{"compound": "Co4MgSn6(001) surface", "space_group": "I-42m", "system": "4.7 Å thick film", "method": "DFT (LDA)", "electron work function [eV]": 4.7}
{"compound": "Ge3NiPt5(010) surface", "space_group": "Amm2", "system": "5.8 Å thick film", "method": "r2SCAN+rVV10", "electron work function [eV]": 5.1}
{"compound": "CTh", "system": "film with its surfaces parallel to the (001) planes, roughly 8 Å in thickness, outermost Th sites occupied by Y", "method": "DFT (PBEsol)", "electron work function [eV]": 2.6}
{"compound": "BaGa2Pt(11-20) surface", "space_group": "R-3m", "system": "8.6 Å thick film", "method": "HISS+SOC", "electron work function [eV]": 3.3}
{"compound": "AlRu2Si(110) surface", "space_group": "P4/mmm", "system": "8.3 Å thick film", "method": "MS-B86bl", "electron work function [eV]": 4.7}
{"compound": "La2Ni2Sn(100) surface", "space_group": "P4/mbm", "system": "7.5 Å thick film", "method": "r2SCAN+rVV10", "electron work function [eV]": 2.6}
{"compound": "C2TiV2(010) surface", "space_group": "Immm", "system": "6.0 Å thick film", "method": "MS-PBEl", "electron work function [eV]": 3.8}
{"compound": "MnTa", "system": "film with its surfaces parallel to the (110) planes, with a thickness of about 13 Å", "method": "rMS-RPBEl", "electron work function [eV]": 4.6}